Relaxed structures from a DFT study of C on As's site next to Si on B's site in BAs (F-43m)

They can include metastable forms and reference structures, such as a clean host or a free molecule. Learned potentials proposed many of the starting structures, and made any amorphous part.

A periodic cell (As127B127CSi), relaxed in HSE06:
256
Lattice="-9.5425 9.5425 9.5425 9.5425 -9.5425 9.5425 9.5425 9.5425 -9.5425" pbc="T T T"
B 9.538 7.158 -7.154
As 8.348 5.964 -5.963
B 7.156 7.155 -4.771
B 4.771 9.542 -4.772
B 9.54 4.795 -4.734
As 13.137 3.58 -3.556
As 5.969 5.95 -3.584
As 10.736 5.981 -3.556
As 3.582 8.343 -3.582
As 8.35 8.35 -3.576
As 5.964 10.734 -3.579
B 9.545 2.389 -2.385
B 14.322 2.387 -2.373
B 7.161 4.737 -2.417
B 2.391 4.764 -2.391
B 11.931 4.775 -2.375
B 4.775 7.147 -2.39
B 9.543 7.166 -2.373
B 7.157 9.542 -2.386
B 4.771 11.928 -2.387
B 2.383 14.312 -2.384
As 1.195 3.577 -1.195
As 5.968 3.57 -1.203
As 10.734 3.578 -1.191
As 8.351 5.945 -1.208
As 3.582 5.956 -1.197
As 5.967 8.343 -1.197
As 3.581 10.729 -1.197
As 3.575 15.504 -1.191
B -0.001 0 0.001
B 9.539 0.002 -0.003
B 2.392 2.384 -0.007
B 7.158 2.383 -0.003
B 11.927 2.389 0
B 0.002 4.771 0.001
B 4.776 4.764 -0.006
B 9.545 4.771 0
B 2.389 7.147 -0.004
B 7.158 7.144 -0.009
B 4.774 9.536 0
B 2.388 11.933 -0.003
B 0.004 14.317 -0.003
B 4.768 14.312 0.002
B 2.383 16.698 0.002
As 1.247 10.639 1.138
As 3.576 -1.193 1.194
As 8.348 -1.193 1.192
As 13.11 -1.188 1.19
As 17.888 -1.191 1.193
As 1.195 1.193 1.19
As 5.963 1.192 1.192
As 10.732 1.194 1.192
As 15.5 1.194 1.189
As -1.192 3.58 1.195
As 3.58 3.577 1.19
As 8.35 3.576 1.192
As 13.122 3.581 1.194
As 1.192 5.962 1.193
As 5.968 5.954 1.19
As 10.737 5.966 1.194
As 3.595 8.327 1.191
As 8.35 8.344 1.189
As 5.965 10.732 1.193
As 3.579 13.117 1.197
As 1.188 15.508 1.197
As -1.189 8.395 1.253
B 4.771 -2.385 2.386
B 9.541 -2.386 2.385
B 14.301 -2.377 2.385
B 2.384 0 2.386
B 7.156 0 2.385
B 11.923 0.003 2.385
B 16.695 0 2.384
B 0.001 2.386 2.384
B 4.77 2.385 2.385
B 9.543 2.387 2.386
B 14.313 2.387 2.387
B -2.384 4.774 2.389
B 2.384 4.771 2.383
B 7.159 4.767 2.385
B 11.934 4.779 2.388
B 4.779 7.145 2.385
B 0.003 7.156 2.382
B 9.543 7.157 2.386
B 2.408 9.505 2.388
B 7.156 9.539 2.384
B 4.772 11.925 2.389
B 2.388 14.317 2.381
B -2.238 9.691 2.598
Si -0.214 11.715 2.599
As 3.582 -3.574 3.585
As 8.349 -3.579 3.579
As 1.192 -1.191 3.582
As 5.964 -1.192 3.58
As 10.739 -1.199 3.578
As 15.504 -1.193 3.578
As -1.193 1.193 3.578
As 3.577 1.193 3.579
As 8.35 1.194 3.578
As 13.119 1.193 3.578
As -3.579 3.579 3.579
As 1.19 3.58 3.577
As 5.957 3.583 3.578
As 10.738 3.582 3.579
As -1.196 5.969 3.581
As 3.559 5.979 3.576
As 8.349 5.963 3.578
As 5.963 8.348 3.578
As -3.549 8.38 3.595
As 1.132 8.395 3.574
As 3.577 10.734 3.58
As -3.534 13.061 3.574
C -1.303 10.626 3.688
As 1.247 13.176 3.675
B -0.213 9.691 4.623
B -2.238 11.716 4.623
B 4.774 -4.771 4.778
B 2.385 -2.382 4.778
B 7.157 -2.385 4.772
B 11.936 -2.398 4.769
B 0 0 4.775
B 4.771 0.001 4.772
B 9.543 -0.004 4.771
B -2.386 2.386 4.771
B 2.381 2.386 4.769
B 7.152 2.387 4.771
B 11.927 2.385 4.772
B -4.773 4.771 4.774
B -0.004 4.774 4.769
B 4.758 4.78 4.769
B 9.541 4.771 4.772
B -2.395 7.155 4.78
B 2.35 7.189 4.766
B 7.155 7.157 4.771
B -4.774 9.534 4.78
B 4.769 9.542 4.772
B 2.408 11.926 4.809
B -4.74 14.279 4.766
As -1.21 8.38 5.934
As -3.549 10.719 5.934
As 1.132 10.74 5.919
As -1.189 13.061 5.919
As 8.35 -5.96 5.97
As 5.967 -3.574 5.971
As 10.738 -3.588 5.959
As 3.582 -1.189 5.971
As 8.35 -1.195 5.964
As 1.196 1.194 5.97
As 5.961 1.194 5.964
As 10.735 1.19 5.963
As -1.194 3.579 5.964
As 3.567 3.582 5.959
As 8.346 3.579 5.963
As 13.119 3.577 5.964
As -3.582 5.961 5.967
As 1.183 5.974 5.959
As 5.956 5.969 5.961
As 10.733 5.963 5.964
As -5.968 8.347 5.967
As 3.563 8.356 5.958
As 8.348 8.351 5.963
As 5.963 10.736 5.966
As -5.955 13.112 5.959
B 9.543 -2.398 7.148
B 4.758 2.387 7.148
B -0.009 7.18 7.134
B 2.35 9.548 7.125
B -4.749 11.92 7.134
B 9.543 -7.158 7.157
B 7.158 -4.762 7.17
B 4.775 -2.381 7.167
B 2.394 0.002 7.17
B 7.156 0 7.159
B 11.928 -0.007 7.153
B -0.002 2.387 7.157
B 9.538 2.382 7.156
B -2.389 4.771 7.158
B 2.377 4.778 7.151
B 7.149 4.772 7.153
B -4.775 7.154 7.16
B 4.761 7.162 7.152
B 9.542 7.158 7.156
B -7.158 9.54 7.158
B -2.395 9.534 7.159
B 7.155 9.543 7.157
As 10.736 -1.215 8.333
As 1.191 3.581 8.348
As 5.941 3.58 8.333
As 10.73 3.574 8.349
As -1.196 5.976 8.338
As 3.57 5.968 8.345
As 8.342 5.968 8.346
As 1.183 8.355 8.34
As 5.956 8.353 8.345
As -5.953 10.733 8.338
As -1.196 10.733 8.345
As 3.559 10.738 8.335
As 8.349 -8.349 8.351
As 5.968 -5.961 8.36
As 3.582 -3.574 8.358
As 8.351 -3.563 8.368
As 1.195 -1.188 8.36
As 5.969 -1.187 8.364
As -1.193 1.193 8.351
As 3.593 1.195 8.368
As 8.348 1.192 8.35
As -3.579 3.577 8.351
As -8.352 8.35 8.351
As -3.582 8.347 8.353
B 7.159 -7.156 9.547
B 0 0.003 9.547
B 9.54 -0.037 9.519
B -2.387 2.385 9.543
B 2.384 2.389 9.543
B 7.119 2.384 9.519
B -0.003 4.779 9.535
B 4.76 4.775 9.539
B -2.389 7.156 9.543
B 2.377 7.162 9.536
B 7.149 7.161 9.542
B -4.773 9.54 9.543
B 4.758 9.545 9.534
B 4.776 -4.765 9.55
B 2.391 -2.38 9.55
B 7.161 -2.354 9.577
B 4.802 0.005 9.577
As 5.968 -3.569 10.744
As 3.587 -1.188 10.744
As 1.193 1.194 10.738
As -1.194 3.582 10.732
As 3.576 3.578 10.736
As 8.253 3.634 10.68
As -3.579 5.963 10.737
As 1.191 5.966 10.733
As 5.941 5.981 10.734
As 6.009 1.197 10.796
B 4.793 -2.363 11.936
B 2.387 0.002 11.931
B -0.001 2.387 11.926
B 4.769 2.389 11.925
B -2.387 4.771 11.929
B 2.384 4.771 11.925
B 7.119 4.795 11.93
As 3.589 -3.567 13.124
As 1.193 -1.193 13.122
As -1.193 1.194 13.12
As 3.583 1.191 13.123
As -3.578 3.579 13.124
As 1.193 3.576 13.119
As 3.593 5.945 13.119
B 2.385 -2.386 14.316
B 0 0 14.313
B -2.386 2.387 14.317
B 2.387 2.383 14.312
B 0 4.767 14.311
As 1.193 1.192 15.507

A periodic cell (As127B127CSi), relaxed in DD-r2SCAN (10.7% exact exchange):
256
Lattice="-9.5469 9.5469 9.5469 9.5469 -9.5469 9.5469 9.5469 9.5469 -9.5469" pbc="T T T"
B 9.545 9.546 -9.546
B 9.542 7.161 -7.156
As 8.351 5.966 -5.965
B 7.158 7.158 -4.772
B 4.772 9.546 -4.774
B 4.772 14.32 -4.77
B 9.544 4.796 -4.735
As 13.143 3.582 -3.557
As 5.971 5.953 -3.585
As 10.741 5.984 -3.557
As 3.583 8.347 -3.583
As 8.353 8.353 -3.578
As 5.966 10.739 -3.58
B 9.55 2.391 -2.385
B 14.328 2.388 -2.374
B 7.164 4.74 -2.417
B 2.392 4.766 -2.392
B 11.936 4.777 -2.376
B 4.777 7.151 -2.391
B 9.547 7.169 -2.374
B 7.159 9.546 -2.386
B 4.773 11.934 -2.387
B 2.384 14.319 -2.384
As 1.195 3.578 -1.195
As 5.97 3.571 -1.202
As 10.739 3.58 -1.191
As 8.355 5.949 -1.207
As 3.583 5.959 -1.197
As 5.969 8.346 -1.197
As 3.583 10.733 -1.197
As 5.966 13.126 -1.191
As 3.577 15.511 -1.19
As 1.191 17.9 -1.191
B 4.772 -0.003 0.001
B 9.542 0.002 -0.002
B 2.392 2.385 -0.006
B 7.161 2.383 -0.002
B 11.932 2.39 0.001
B 0.002 4.773 0.001
B 4.778 4.766 -0.006
B 9.549 4.773 0.001
B 2.389 7.15 -0.003
B 7.161 7.148 -0.008
B 4.776 9.54 0
B 2.389 11.939 -0.003
B 7.159 11.933 0.001
B 0.004 14.324 -0.003
B 4.77 14.319 0.002
B 2.384 16.705 0.002
As 1.246 10.645 1.14
As 3.577 -1.193 1.195
As 8.352 -1.193 1.193
As 13.116 -1.188 1.191
As 17.896 -1.192 1.194
As 1.195 1.193 1.191
As 5.966 1.192 1.193
As 10.737 1.195 1.193
As 15.507 1.194 1.19
As -1.193 3.581 1.196
As 3.581 3.578 1.191
As 8.354 3.578 1.193
As 13.128 3.583 1.196
As 1.192 5.964 1.194
As 5.971 5.957 1.191
As 10.742 5.969 1.196
As 3.596 8.331 1.192
As 8.353 8.348 1.19
As 5.967 10.737 1.194
As 3.58 13.123 1.198
As 1.188 15.515 1.198
As -1.19 8.397 1.253
B 4.773 -2.386 2.387
B 9.545 -2.387 2.386
B 14.307 -2.378 2.386
B 2.385 -0.001 2.388
B 7.159 0 2.387
B 11.928 0.002 2.387
B 16.702 0 2.386
B 0 2.387 2.386
B 4.772 2.386 2.386
B 9.547 2.388 2.387
B 14.319 2.388 2.388
B -2.386 4.776 2.391
B 2.385 4.773 2.384
B 7.161 4.769 2.387
B 11.939 4.78 2.389
B 4.781 7.148 2.386
B 0.003 7.159 2.383
B 9.547 7.16 2.388
B 2.409 9.509 2.389
B 7.159 9.543 2.386
B 4.773 11.93 2.391
B 2.389 14.324 2.382
B -2.241 9.694 2.598
Si -0.212 11.723 2.598
As 3.583 -3.576 3.587
As 8.353 -3.581 3.581
As 1.192 -1.192 3.584
As 5.966 -1.193 3.582
As 10.743 -1.199 3.58
As 15.511 -1.194 3.58
As -1.194 1.193 3.58
As 3.578 1.194 3.581
As 8.353 1.194 3.58
As 13.125 1.193 3.58
As -3.581 3.581 3.581
As 1.19 3.581 3.579
As 5.96 3.584 3.58
As 10.742 3.583 3.581
As -1.197 5.972 3.583
As 3.561 5.981 3.578
As 8.352 5.966 3.58
As -3.552 8.383 3.598
As 1.133 8.397 3.576
As 5.965 8.351 3.58
As 3.578 10.739 3.582
As -3.538 13.068 3.576
C -1.301 10.634 3.687
As 1.246 13.181 3.675
B -0.212 9.694 4.627
B -2.241 11.723 4.627
B 4.776 -4.773 4.781
B 2.386 -2.383 4.781
B 7.159 -2.387 4.775
B 11.941 -2.399 4.772
B 0 0 4.778
B 4.772 0 4.775
B 9.547 -0.004 4.774
B -2.388 2.387 4.774
B 2.381 2.387 4.772
B 7.155 2.388 4.774
B 11.932 2.386 4.775
B -0.005 4.776 4.772
B 4.76 4.782 4.772
B 9.545 4.773 4.775
B -2.397 7.158 4.783
B 2.352 7.191 4.77
B 7.158 7.16 4.773
B 11.932 7.159 4.777
B -4.777 9.538 4.783
B 4.77 9.546 4.775
B 2.409 11.932 4.811
B -4.744 14.286 4.77
As -1.211 8.383 5.938
As -3.552 10.723 5.938
As 1.133 10.745 5.924
As -1.19 13.068 5.924
As 8.353 -5.963 5.973
As 5.969 -3.576 5.974
As 10.742 -3.59 5.962
As 3.583 -1.19 5.974
As 8.353 -1.195 5.968
As 1.196 1.194 5.973
As 5.964 1.194 5.968
As 10.739 1.19 5.966
As -1.195 3.581 5.967
As 3.569 3.583 5.962
As 8.349 3.58 5.966
As 13.124 3.579 5.967
As -3.584 5.963 5.971
As 1.183 5.976 5.963
As 5.959 5.971 5.964
As 10.738 5.965 5.967
As -5.971 8.35 5.971
As 3.565 8.359 5.962
As 8.351 8.354 5.967
As 5.965 10.741 5.969
As -5.959 13.118 5.963
B -0.009 7.183 7.138
B 2.352 9.551 7.13
B -4.752 11.925 7.138
B 9.547 -7.161 7.161
B 7.161 -4.765 7.173
B 4.777 -2.382 7.17
B 9.547 -2.399 7.152
B 2.394 0.002 7.173
B 7.158 -0.001 7.163
B 11.933 -0.007 7.157
B -0.002 2.388 7.161
B 4.76 2.388 7.152
B 9.542 2.383 7.16
B -2.39 4.773 7.161
B 2.378 4.78 7.155
B 7.152 4.774 7.157
B -4.778 7.157 7.164
B 4.763 7.165 7.156
B 9.546 7.161 7.16
B -7.162 9.544 7.162
B -2.397 9.538 7.163
B 7.158 9.547 7.161
As 10.741 -1.216 8.337
As 5.943 3.582 8.337
As -1.197 5.978 8.343
As 3.571 5.971 8.35
As 1.183 8.358 8.345
As 5.959 8.357 8.35
As -5.957 10.737 8.343
As -1.197 10.738 8.349
As 3.561 10.743 8.34
As 8.352 -8.353 8.355
As 5.971 -5.964 8.364
As 3.583 -3.576 8.362
As 8.355 -3.566 8.372
As 1.195 -1.188 8.364
As 5.971 -1.188 8.368
As -1.194 1.193 8.355
As 3.593 1.196 8.372
As 8.351 1.192 8.355
As 1.191 3.583 8.352
As 10.735 3.576 8.353
As 8.346 5.971 8.35
As -3.584 8.35 8.358
B 9.544 -0.037 9.524
B 2.385 2.39 9.548
B 7.122 2.385 9.524
B -0.003 4.78 9.541
B 4.762 4.777 9.544
B -2.39 7.159 9.548
B 2.378 7.165 9.541
B 7.152 7.164 9.547
B 4.76 9.549 9.539
B 7.161 -7.16 9.552
B 4.778 -4.767 9.555
B 2.392 -2.381 9.555
B 7.164 -2.356 9.581
B -0.001 0.002 9.552
B 4.803 0.004 9.581
As 5.97 -3.571 10.75
As 3.588 -1.189 10.75
As 1.193 1.195 10.743
As -1.195 3.583 10.738
As 3.577 3.58 10.741
As 8.258 3.634 10.687
As -3.581 5.965 10.742
As 1.191 5.969 10.738
As 5.943 5.984 10.739
As 6.009 1.198 10.8
B 4.795 -2.364 11.942
B 2.388 0.002 11.938
B -0.001 2.388 11.933
B 4.771 2.391 11.93
B -2.388 4.773 11.935
B 2.385 4.773 11.931
B 7.122 4.796 11.936
As 3.59 -3.569 13.13
As 1.193 -1.193 13.128
As -1.194 1.194 13.127
As 3.584 1.191 13.13
As -3.58 3.58 13.131
As 1.193 3.578 13.126
As 3.593 5.949 13.125
B -0.001 0 14.321
B -2.388 2.388 14.325
B 2.388 2.383 14.319
B -0.001 4.769 14.319
As 1.193 1.193 15.514

A periodic cell (As127B127CSi), relaxed in r2SCAN:
256
Lattice="-9.5691 9.5691 9.5691 9.5691 -9.5691 9.5691 9.5691 9.5691 -9.5691" pbc="T T T"
B 9.567 9.569 -9.568
B 9.564 7.178 -7.173
As 8.37 5.98 -5.979
B 7.175 7.175 -4.783
B 4.783 9.568 -4.785
B 4.783 14.354 -4.781
B 9.566 4.807 -4.746
As 13.173 3.59 -3.566
As 5.985 5.966 -3.594
As 10.766 5.998 -3.566
As 3.591 8.366 -3.591
As 8.373 8.373 -3.586
As 5.98 10.764 -3.589
B 9.572 2.396 -2.391
B 14.361 2.393 -2.379
B 2.397 4.777 -2.397
B 7.18 4.75 -2.422
B 11.964 4.788 -2.381
B 4.788 7.167 -2.396
B 9.569 7.185 -2.379
B 7.176 9.568 -2.392
B 4.784 11.961 -2.393
B 2.389 14.352 -2.39
As 1.197 3.587 -1.198
As 5.984 3.579 -1.205
As 10.764 3.588 -1.193
As 3.591 5.972 -1.2
As 8.374 5.962 -1.21
As 5.983 8.366 -1.2
As 3.591 10.758 -1.199
As 5.98 13.156 -1.194
As 3.585 15.547 -1.193
As 1.194 17.942 -1.194
B 4.783 -0.003 0.001
B 9.564 0.002 -0.002
B 2.398 2.39 -0.006
B 7.178 2.389 -0.002
B 11.959 2.395 0.001
B 0.002 4.784 0.001
B 4.789 4.777 -0.006
B 9.571 4.784 0.001
B 2.395 7.166 -0.003
B 7.178 7.164 -0.008
B 4.787 9.562 0
B 2.395 11.966 -0.003
B 7.175 11.961 0.001
B 0.004 14.357 -0.003
B 4.781 14.352 0.002
B 2.389 16.744 0.002
As 1.249 10.67 1.143
As 3.586 -1.196 1.198
As 8.371 -1.196 1.196
As 13.146 -1.191 1.194
As 17.938 -1.195 1.197
As 1.198 1.196 1.194
As 5.979 1.195 1.196
As 10.762 1.197 1.196
As 15.543 1.197 1.193
As -1.196 3.589 1.199
As 3.589 3.587 1.194
As 8.373 3.586 1.196
As 13.158 3.591 1.198
As 1.195 5.978 1.197
As 5.984 5.971 1.194
As 10.767 5.983 1.198
As 3.604 8.351 1.195
As 8.373 8.367 1.193
As 5.981 10.762 1.197
As 3.588 13.153 1.201
As 1.191 15.551 1.201
As -1.193 8.417 1.256
B 4.784 -2.391 2.393
B 9.567 -2.393 2.392
B 14.34 -2.384 2.392
B 2.39 -0.001 2.394
B 7.176 0 2.392
B 11.956 0.002 2.392
B 16.741 0 2.392
B 0 2.392 2.391
B 4.783 2.391 2.392
B 9.569 2.394 2.393
B 14.352 2.393 2.394
B -2.392 4.787 2.396
B 2.39 4.784 2.39
B 7.178 4.78 2.392
B 11.967 4.792 2.395
B 0.003 7.176 2.389
B 4.792 7.165 2.392
B 9.569 7.176 2.394
B 2.414 9.531 2.394
B 7.176 9.565 2.392
B 4.785 11.958 2.396
B 2.395 14.357 2.388
B -2.245 9.717 2.605
Si -0.213 11.749 2.605
As 3.591 -3.585 3.596
As 8.372 -3.589 3.589
As 1.195 -1.195 3.592
As 5.98 -1.196 3.59
As 10.768 -1.202 3.588
As 15.547 -1.197 3.588
As -1.197 1.196 3.589
As 3.586 1.196 3.589
As 8.372 1.197 3.589
As 13.155 1.196 3.589
As -3.59 3.589 3.59
As 1.193 3.589 3.588
As 5.973 3.592 3.588
As 10.767 3.592 3.589
As -1.2 5.985 3.591
As 3.569 5.995 3.586
As 8.371 5.98 3.589
As -3.56 8.403 3.606
As 1.136 8.417 3.584
As 5.979 8.371 3.588
As 3.587 10.764 3.59
As -3.546 13.098 3.584
C -1.305 10.657 3.697
As 1.249 13.211 3.684
B -0.214 9.717 4.637
B -2.245 11.749 4.637
B 4.787 -4.784 4.792
B 2.391 -2.389 4.792
B 7.176 -2.392 4.786
B 11.969 -2.405 4.783
B 0 0 4.789
B 4.783 0 4.786
B 9.569 -0.004 4.785
B -2.393 2.393 4.785
B 2.387 2.393 4.783
B 7.172 2.393 4.785
B 11.959 2.391 4.786
B -0.005 4.787 4.783
B 4.771 4.793 4.783
B 9.567 4.784 4.786
B -2.403 7.175 4.794
B 2.357 7.208 4.781
B 7.175 7.177 4.785
B 11.96 7.176 4.788
B -4.788 9.56 4.795
B 4.781 9.569 4.786
B 2.414 11.96 4.823
B -4.755 14.32 4.781
As 1.136 10.77 5.937
As -1.193 13.098 5.937
As 8.372 -5.977 5.987
As 5.983 -3.584 5.988
As 10.767 -3.599 5.976
As 3.591 -1.193 5.988
As 8.373 -1.198 5.982
As 1.199 1.197 5.987
As 5.977 1.197 5.982
As 10.764 1.193 5.98
As -1.198 3.589 5.981
As 3.577 3.591 5.976
As 8.369 3.588 5.98
As 13.155 3.587 5.981
As -3.593 5.977 5.984
As 1.186 5.99 5.976
As 5.972 5.985 5.978
As 10.763 5.979 5.981
As -5.985 8.37 5.984
As -1.214 8.403 5.952
As 3.573 8.379 5.975
As 8.37 8.374 5.981
As -3.56 10.748 5.952
As 5.979 10.766 5.983
As -5.972 13.148 5.977
B 2.357 9.574 7.147
B 9.569 -7.178 7.178
B 7.178 -4.776 7.19
B 4.788 -2.388 7.187
B 9.569 -2.405 7.169
B 2.4 0.002 7.19
B 7.175 -0.001 7.179
B 11.961 -0.007 7.173
B -0.002 2.393 7.178
B 4.771 2.393 7.169
B 9.564 2.389 7.176
B -2.396 4.784 7.178
B 2.383 4.791 7.172
B 7.168 4.785 7.174
B -4.789 7.174 7.181
B -0.009 7.2 7.154
B 4.774 7.181 7.173
B 9.568 7.178 7.176
B -7.178 9.567 7.178
B -2.403 9.56 7.18
B 7.175 9.57 7.177
B -4.763 11.953 7.155
As 8.371 -8.373 8.375
As 5.984 -5.978 8.384
As 3.591 -3.584 8.382
As 8.374 -3.574 8.392
As 1.198 -1.191 8.384
As 5.985 -1.19 8.388
As 10.766 -1.218 8.356
As -1.197 1.196 8.374
As 3.602 1.199 8.392
As 8.37 1.195 8.374
As 1.193 3.591 8.371
As 5.957 3.59 8.356
As 10.76 3.584 8.372
As -1.2 5.992 8.362
As 3.579 5.985 8.369
As 8.365 5.984 8.37
As -3.593 8.37 8.377
As 1.186 8.378 8.364
As 5.972 8.376 8.369
As -5.97 10.762 8.362
As -1.2 10.763 8.369
As 3.569 10.768 8.359
B 9.566 -0.038 9.547
B 7.138 2.391 9.547
B 7.178 -7.176 9.574
B 4.789 -4.778 9.577
B 2.397 -2.387 9.577
B 7.18 -2.362 9.604
B 0 0.002 9.574
B 4.814 0.004 9.604
B 2.39 2.395 9.571
B -0.003 4.791 9.563
B 4.773 4.788 9.566
B -2.396 7.176 9.57
B 2.383 7.182 9.563
B 7.169 7.181 9.569
B 4.771 9.571 9.561
As 8.277 3.642 10.712
As 5.984 -3.579 10.775
As 3.597 -1.191 10.775
As 1.196 1.197 10.768
As 6.023 1.201 10.825
As -1.197 3.591 10.763
As 3.585 3.588 10.766
As -3.59 5.979 10.767
As 1.193 5.983 10.763
As 5.957 5.998 10.764
B 4.806 -2.369 11.97
B 2.394 0.002 11.965
B -0.001 2.394 11.96
B 4.782 2.396 11.958
B -2.394 4.784 11.963
B 2.39 4.784 11.959
B 7.138 4.807 11.964
As 3.599 -3.577 13.161
As 1.196 -1.196 13.159
As -1.197 1.197 13.158
As 3.592 1.194 13.161
As -3.588 3.588 13.161
As 1.196 3.586 13.157
As 3.602 5.962 13.156
B -0.001 0 14.354
B -2.393 2.393 14.358
B 2.394 2.389 14.352
B -0.001 4.78 14.352
As 1.196 1.195 15.55
